{"formula": "TaW7", "sg": "Im-3m, No. 229", "xc": "DFT (r2SCAN)", "total magnetic moment per atom [μB per atom]": 0.00}
{"formula": "BaCu2Sb2", "sg": "P4/nmm", "case": "(100) surface", "xc": "DFT (r2SCAN)", "surface energy σ [J m⁻²]": 0.63}
{"formula": "RbGdCdTe3", "sg": "Cmcm", "case": "temperature: 300", "xc": "DFT (PBEsol)", "four-phonon scattering fraction for heat-carrying phonons at 300 K (BTE, PBEsol) [%]": 19.6, "mean free path at which the normalised cumulative κ_ph reaches 0.5 at 300 K in PBEsol BTE calculations [nm]": 9.4}
{"formula": "CuS7SiSm3", "sg": "P63, No. 173", "case": "(10-10) face", "xc": "r²SCAN+rVV10", "remark": "4f levels left out", "IP [eV]": 5.76}
{"formula": "B2O5SrZn", "sg": "C2, No. 5", "xc": "Boltzmann equation in r²SCAN", "orientation-averaged phonon thermal conductivity at 300 K from r²SCAN Boltzmann transport calculations [W m⁻¹ K⁻¹]": 2.99, "smallest eigenvalue of the κ_L tensor at 300 K (r2SCAN-BTE) [W m⁻¹ K⁻¹]": 2.11, "κ_ph anisotropy ratio (max/min, 300 K, r2SCAN-BTE)": 1.97, "⟨Γ/ω⟩ (phonon BTE, r2SCAN, 300 K) [%]": 3.64, "r2SCAN BTE coherent share of κ_lat at 300 K [%]": 8.48}
{"formula": "B6CHf7N2", "sg": "Cmmm, No. 65", "xc": "Boltzmann equation in r²SCAN", "r2SCAN average phonon linewidth-to-frequency ratio at 300 K [%]": 0.5}
{"formula": "B6Ta5", "sg": "Cmmm, No. 65", "xc": "DFT (r2SCAN)", "elastic shear modulus [GPa]": 228, "elastic modulus [GPa]": 549}
{"formula": "GePdZr", "sg": "Pnma, No. 62", "xc": "DFT (r2SCAN)", "formation energy per atom [eV/atom]": -0.95}
{"formula": "AuHf", "sg": "Pm-3m, No. 221", "xc": "DFT (PBEsol)", "formation energy per atom [eV/atom]": -0.45}
{"formula": "Bi4O18Sr2Ti5", "sg": "Aea2, No. 41", "xc": "r²SCAN, static, by perturbation theory", "static Kurtz–Perry effective NLO coefficient d_KP [pm/V]": 7.73, "maximum static SHG coefficient for parallel polarizations [pm/V]": 15.36}
{"formula": "MgNi4Sc3", "sg": "R-3m, No. 166", "xc": "DFT (r2SCAN)", "cell volume per atom [Å3/atom]": 15.1}
{"formula": "Heusler GaNi2Ta", "case": "(331) face, ISPIN = 1", "xc": "DFT (r2SCAN)", "work function Φ [eV]": 4.78}
{"formula": "Zr2RhAl3", "sg": "R-3m", "case": "(02-21) surface", "xc": "DFT (r2SCAN)", "surface energy σ [J m⁻²]": 1.81}
{"formula": "MgTaIr2", "sg": "I4/mmm", "xc": "DFT (r2SCAN)", "bulk elastic modulus [GPa]": 241}
{"formula": "spinel CuRh2Se4", "xc": "r²SCAN+rVV10, from the Fermi surface", "average plasma frequency [eV]": 1.93}
{"formula": "FeO6Sr2Ta", "sg": "P21/c, No. 14", "xc": "DFT (r2SCAN)", "crystallographic density D_x [g cm⁻³]": 6.74, "energy relative to the most stable decomposition products [meV per atom]": -31, "cohesive energy of the solid [eV/atom]": 6.25}
{"formula": "AsIn2Pt8", "sg": "P4/mmm, No. 123", "case": "(112) face", "xc": "DFT (r2SCAN)", "work function Φ [eV]": 4.96}
{"formula": "BeS5Zn4", "sg": "I-4m2, No. 119", "case": "(118) face", "xc": "DFT (r2SCAN)", "surface energy σ [J m⁻²]": 0.70}
{"formula": "BiLuO3", "sg": "R3c, No. 161", "xc": "r²SCAN+rVV10", "cell volume per atom [Å3/atom]": 14.9}
{"formula": "Gd3O12Y5", "sg": "P1, No. 1", "xc": "DFT (r2SCAN)", "min ω_opt(Γ) [1/cm]": 98}
{"formula": "CdRb2SnTe4", "sg": "I-42m, No. 121", "xc": "hybrid DFT (HSE06)", "calculated smallest direct band-gap energy E_g,dir [eV]": 1.88}
{"formula": "ThNbSi3", "sg": "P63/mmc", "xc": "DFT (r2SCAN)", "lowest principal value of ρ_e-ph at 300 K from the r2SCAN functional [micro-ohm cm]": 18.20}
{"formula": "As4BeSn2Zn", "sg": "I-4, No. 82", "xc": "BSE on r²SCAN", "linear dichroism at the Be 1s absorption edge [Mb]": 2.41, "Bethe-Salpeter exciton binding energy E_b of the first Be 1s absorption peak [eV]": -0.3}
{"formula": "As2Pd4Sr", "sg": "P42/mnm, No. 136", "xc": "r²SCAN with the coupling to phonons", "γ (r2SCAN) [mJ/(mol K²)]": 8.98}
{"formula": "CN3Zr6", "sg": "R3, No. 146", "case": "(11-26) face", "xc": "r²SCAN+rVV10", "surface energy σ [J m⁻²]": 2.48}
{"formula": "Ca5Ge3O11", "sg": "P-1, No. 2", "case": "(01-1) face", "xc": "DFT (r2SCAN)", "IP [eV]": 5.90}
{"formula": "Ag6Cl12Cr", "sg": "R-3, No. 148", "xc": "hybrid DFT (HSE06)", "calculated energy gap [eV]": 0.00}
{"formula": "Sc2SrTe4", "sg": "Pnma, No. 62", "case": "gap: own, wavelength: 589, thickness: 500", "xc": "r²SCAN with independent particles and r²SCANh's gap, where absorption reaches 1 per μm", "remark": "0.50 eV above the gap", "photon energy at which the absorption coefficient reaches 1 μm⁻¹ [eV]": 1.74}
{"formula": "PbTiS2", "sg": "R-3m", "xc": "r²SCAN+rVV10", "total magnetic moment per atom [μB per atom]": 0.00}
{"formula": "Ag2CdSiTe4", "sg": "I-4", "xc": "DD-RSH-CAM with spin-orbit coupling", "calculated minimum direct energy gap less the fundamental gap with the dielectric-dependent range-separated hybrid DD-RSH-CAM [eV]": 0.00}
{"formula": "MgIr2", "sg": "P63/mmc", "case": "(11-22) surface", "xc": "DFT (PBEsol)", "work function Φ [eV]": 4.65}
{"formula": "Co4NiZr5", "sg": "P4/mmm, No. 123", "xc": "DFT (r2SCAN)", "crystallographic density D_x [g cm⁻³]": 7.56, "energy relative to the most stable decomposition products [meV per atom]": 32, "cohesive energy of the solid [eV/atom]": 5.51, "N(E_F) [per eV per atom]": 0.73}